* Nb4Ta3TiBaO14 in Pmc21, orthorhombic: DFT (r2SCAN) net moment 0.00 μB per atom